Simulation summary

CSbO$_3$ (space group R$\bar{3}$m, #166) by MS-B86bl => electron effective mass 0.38 electron masses
Ag$_3$Au$_3$TaNbS$_8$ (space group C222, #21) by BLYP => electron effective mass 0.36 electron masses
Na$_3$CuAgAuC$_6$ (space group Cm, #8) by optB88-vdW => electron effective mass 0.33 electron masses
Ti2Rh2SbAs (space group P-4m2) by MGGAC (remark: doubtful) => electron effective mass 0.61 electron masses
ScSb3S6 (space group R-3) by PBEsol => electron effective mass 0.66 electron masses
Ba2CuAgCd2S5 (space group Cm) by r2SCAN => electron effective mass 0.27 electron masses
VS2IBr (space group P-1) by rVV10 => electron effective mass 1.61 electron masses
Na$_2$GeClBr$_3$ (space group Immm, #71) by r2SCAN => electron effective mass 0.17 electron masses
HgGa$_2$Se$_2$Te$_2$ (space group C2, #5) by rMGGAC => electron effective mass 0.22 electron masses
AsSe$_3$S$_2$F (space group P1, #1) by BEEF-vdW (remark: doubtful: it relaxed to a cell whose proportions differ from the given one's by over 8%) => electron effective mass 1.11 electron masses
Rb2LiIrI2Br4 (space group C2/m) by r2SCAN (remark: doubtful) => electron effective mass 1.18 electron masses
BeZn3SeTeS2 (space group Pmm2) by vdW-DF3-opt2 => electron effective mass 0.19 electron masses
NaBaHgAs (space group F$\bar{4}$3m, #216) by LDA (VWN) => electron effective mass 0.18 electron masses
LiYOSe (space group R3m) by WC => electron effective mass 0.41 electron masses
RbMg$_2$BO$_3$Br$_2$ (space group R32, #155) by r2SCAN => electron effective mass 0.45 electron masses
ordered RbAl$_{0.25}$Ga$_{0.75}$Si$_{0.5}$Ge$_{0.5}$ (space group Imm2, #44) by HSE06 (remark: doubtful) => electron effective mass 0.25 electron masses
Hf$_2$Pt$_2$TlSb (space group I$\bar{4}$2d, #122) by mTASK (remark: doubtful) => electron effective mass 0.70 electron masses
TaInF$_6$ (space group Fm$\bar{3}$m, #225) by PBEsol => electron effective mass 3.28 electron masses
K$_4$AuCl$_3$ (space group Pm$\bar{3}$m, #221) by PBEsol => electron effective mass 0.63 electron masses
Ga$_3$Al$_4$As$_7$ (space group R3m, #160) by PBEsol => electron effective mass 0.07 electron masses
LuBr2Cl (space group P1) by GAM (remark: doubtful) => electron effective mass 1.46 electron masses
BVO4 (space group I41/amd) by LDA => electron effective mass 3.43 electron masses
BaSrCdB$_2$O$_6$ (space group Cm, #8) by PBEsol => electron effective mass 0.45 electron masses
ordered K$_{0.5}$Rb$_{1.5}$AgSb (space group Pm, #6) by PBEsol => electron effective mass 0.37 electron masses